NbC/BeTe(001) metal-semiconductor junction; r2SCAN; interface energy E_int 1.10 J/m^2
Ag/BAs(001) metal-semiconductor junction; r2SCAN; interface energy E_int 0.813 J/m^2